Computed values

Compound & Space group & Theory & ΔE_mix vs. C2/c TaPO5 and C2/c TaAsO5 [meV atom⁻¹] \\
\hline
Ta2AsPO10 & C2, #5 & PBEsol & 4.339 \\